Calculated properties

Task: estimate the r²SCAN result for the (010) face of orthorhombic yttrium scandium indium nitride YScInN₃ (Pmmn, no. 59) (9.4 Å film).
Answer: surface energy 1.02 J/m²

Q: What does r2SCAN+SOC give for the (112̄0) face of rhombohedral SnSi₃C (R3m, no. 160) (5.5 Å film) (remark: doubtful: it includes the strain energy of another functional's geometry)?
A: The surface energy is 0.91 J/m².

Q: What does r²SCAN give for the (100) face of tetragonal Ru-Ni-Cu-Al compound RuNiCuAl₂ (I4mm, no. 107) (4.4 Å film)?
A: The surface energy is 2.55 J/m².

Task: estimate the r²SCAN result for the (101̄0) face of hexagonal La-Rh-Pt-Sn compound La₃Rh₂PtSn₃ (P6̄2m, no. 189) (19.4 Å film).
Answer: surface energy 1.09 J/m²